{"compound": "amorphous SiO2 slab bearing 4.1 OH per square nanometer of surface", "system": "band of the antisymmetric Si-O stretch of OH bonded to Si (mixed with the bend of OH bonded to Si; one mode per cell) at the reacting site before the step O-H* + HfCl4 → O-HfCl3* + HCl, 1.5 nm² supercell", "method": "r2SCAN+rVV10", "remark": "one small patch, and a learned potential made the glass", "mean bond distance of the stretching bonds [Å]": 1.611, "Cartesian force constant of the bonded pair projected onto the bond axis [eV/Å²]": 28.9, "share of the assigned vibration in the band [%]": 48}